When the reaction IrCp(CO)* → Ir(Cp)* + CO* on Al/Ir-terminated IrAl(110) is calculated with RPBE//rev-vdW-DF2 (remark: this method puts whole depositions too far uphill), the reaction energy E_rxn, non-interacting separate adsorbates is -0.52 eV.

We ran ωB97M-V/C-PCM//B3LYP-D4 on the oxidative attack of Br2 on the Ga–Sb bond of the GaCl2(H2O)–SbH2 cluster model of GaSb in water (multistep oxidation in 1 M etchant with 3 extra explicit solvent waters) (remark: this method missed its lab check; the change with temperature is unreliable; rough, as its top isn't a saddle; B3LYP-D4 and ωB97M-V disagree, so the saddle may be misplaced; the metal has fewer neighbors than in many solids, so may react far more easily than its film; the metal may hold too few waters; ωB97M-V's barriers on metals are below measured ones) and found that its per-bond log10 TST rate (rate in s⁻¹) for 1 M etchant at T = 80 °C is 6.1.

We ran LC-ωPBE-D3(BJ)/SMD//B3LYP-D4 on the aqueous cleavage of the Si-N bond of SiF3-NHSiH3 (a cluster model of silicon nitride) by HF2⁻ (no further explicit waters, etchant at 1 mol/L, associative path) (remark: this method missed its lab check; with so few waters the separated reactants lie too high, so the etchant seems too reactive; ωB97M-V's Si-N barriers are far below those from measured etch rates) and found that its Gibbs free energy barrier at 25 °C (largest rise from the reactants or any preceding minimum) is 37.7 kJ/mol and its per-bond log10 TST rate (rate in s⁻¹) for 1 M etchant at T = 25 °C is 6.2.

We ran ωB97M-V//ωB97X-D3(BJ) on gaseous Al(NEt2) (name: (diethylamido)aluminium) and found that its spin multiplicity of the lowest electronic state is 1.

When the gas-phase ion-pair dissociation e⁻ + BiF4 → BiF3⁺ + F⁻ + e⁻ is calculated with r²SCAN-D4//ωB97X-D3(BJ) (remark: not checked against measurements), the thermochemical threshold Eth(0 K) is 10.14 eV.

We ran transition-state theory on optB88-vdW//r²SCAN+rVV10 on the reaction O-H* + Hf(NEtMe)4 → O-Hf(NEtMe)3* + HNEtMe (Hf(NEtMe)4 = tetrakis(ethylmethylamido)hafnium) on amorphous Al2O3 with 7.2 OH per 100 Å² of surface (A = 2.22 nm², P = 10 Pa) (remark: r2SCAN+rVV10 missed its lab check on sticking probabilities; an upper limit; includes a surface proton's move; no saddle was found; one patch of a glass that a learned potential made; the slab has a lower form; with estimated vibrations) and found that its log10 of the net rate per site in s⁻¹ at 150 °C, ignoring competing reactions is 4.1, its log10 of the net rate per site in s⁻¹ at 250 °C, ignoring competing reactions is 4.1, its log10 of the net rate per site in s⁻¹ at 350 °C, ignoring competing reactions is 4.0 and its log10 of the net rate per site in s⁻¹ at 450 °C, ignoring competing reactions is 4.0.

We ran HSE06 ΔSCF on r²SCAN geometries on a Ga atom (neighbours O at 1.83, 1.83, 1.87 and 1.88 Å; nearest metal Ga at 2.96 Å; 2.4 Å from the defect) at interstitial H (charge +1; as a hydroxyl; nearest metals Ga at 2.4 Å, Zn at 2.5 Å, Zn at 2.7 Å, Zn at 2.8 Å and Ga at 3.0 Å) in amorphous InGaZnO4 (remark: not checked against measurements; a learned potential made the glass; without the cell's charged background, about 0.2 eV higher per unit of positive charge) and found that its Ga 2p binding energy relative to the average for gallium in the defect-free film is 0.52 eV.

We ran RPBE//r²SCAN+rVV10 on the reaction Y* + F* + Hacac(g) → Y(acac)* + HF(g) at a top Y atom (originally bonded to 8 F) on YF3(010) (1.66 nm² cell) (remark: not checked against measurements) and found that its ligand-uptake reaction energy is 0.75 eV.

We ran transition-state theory on rev-vdW-DF2//r²SCAN+rVV10 on the reaction O-H* + PH3 → O-PH2* + H2 on amorphous SiO2 after drying, with exposed, strained Si and a free OH coverage of 1.4 per nm² (A = 1.45 nm², P = 10 Pa) (remark: this method missed its lab check on sticking probabilities; one patch of a glass that a learned potential made; other bonds change too; the slab has a lower form; with estimated vibrations) and found that its log10 of the net rate per site in s⁻¹ at 150 °C, ignoring competing reactions is -29.4, its log10 of the net rate per site in s⁻¹ at 250 °C, ignoring competing reactions is -23.7, its log10 of the net rate per site in s⁻¹ at 350 °C, ignoring competing reactions is -19.9 and its log10 of the net rate per site in s⁻¹ at 450 °C, ignoring competing reactions is -17.1.

We ran ωB97M-V//ωB97X-D3(BJ) on the unimolecular decomposition of the free YOF cation to O + YF⁺ (remark: not checked against measurements) and found that its fragmentation energy at 0 K is 4.27 eV.

When Al/Rh-terminated RhAl(110) with one Al atom 2.2 Å below the surface replaced by S is calculated with r²SCAN+rVV10 on rescaled rev-vdW-DF2 geometries (remark: the same calculation in rev-vdW-DF2 missed its lab check on pure metals), the substitution energy ΔE_sub (S reservoir: H2S gas minus H2, Al reservoir: solid Al) is 3.39 eV and the solute segregation energy (zero at the corresponding site 4.3 Å deep, negative where this site is more stable) is -0.95 eV.

We ran PBE0-D3(BJ)/SMD//B3LYP-D4 on the aqueous cleavage of the Ge-Ge bond of Ge(GeH3)(OH)2-GeH3 (a cluster model of germanium) by HF with HCl (3 additional explicit water molecules, 1 M preassociated etchant, associative pathway) (remark: this method missed its lab check) and found that its relative Gibbs energy of the post-reaction complex (25 °C, separated reactants as zero) is 0.0 kJ/mol.

When the elementary step *SiIN(C(CH3)(NCH(CH3)2))(CH(CH3)2) → *SiN(C(CH3)(NCH(CH3)2))(CH(CH3)2) + *I on δ-Ni2Si(100) (Ni-terminated, axes b < a < c) is calculated with harmonic transition-state theory on RPBE//rev-vdW-DF2 (remark: the surface itself rearranges; the barrier may be too low, as DFT didn't follow the whole path), the log10 of the site-normalized backward rate constant in s⁻¹ at unit coverages, 300 °C is 3.3.

We ran PBEsol ΔSCF on r²SCAN+rVV10 geometries on a surface Ti atom (bonded to 3 O, and to 2 O of the adsorbate; 0.9 Å above the adsorbate-free surface's top heavy atom) beside reacted H2O2 (split into 2 × OH (on Ti)) on TiN(111) slab capped by a complete O plane in place of the next N plane, with one O–H bond per three capping O atoms (adsorbed at a surface density of 1.08 × 10¹⁴ per cm²) (remark: its lab check passed, but had no case like this; an idealized termination; its calibration, in a metal, may not carry over; other products may be lower) and found that its Ti 2p3/2 binding energy (referenced to the Fermi level, calibrated to one measured line) is 456.06 eV.

We ran r2SCAN meta-GGA on Al (Fm-3m) (pure shear stress on the (001) plane in the [100] direction) (remark: past the first instability in r2SCAN) and found that its length of the most stretched Al–Al bond at 17.5% shear strain is 3.161 Å, its length of the most stretched Al–Al bond at 19.2% shear strain is 3.209 Å and its length of the most stretched Al–Al bond at 21% shear strain is 3.258 Å.

We ran PBEsol (partly with r²SCAN force constants) + T-matrix and Boltzmann transport on a Sc_Ga center in monoclinic Ga2O3 (neutral defects on octahedrally coordinated Ga sites at 1×10²⁰ cm⁻³, orientation-averaged) (remark: the same calculation in r2SCAN missed its lab check) and found that its phonon thermal conductivity at 200 K is 27.3 W/(m·K), its phonon thermal conductivity at 400 K is 11.9 W/(m·K) and its phonon thermal conductivity at 600 K is 7.72 W/(m·K).